{"formula": "CeMnPuO6", "sg": "P42nm", "xc": "r2SCAN+U", "atomic volume [Å³ per atom]": 13.9}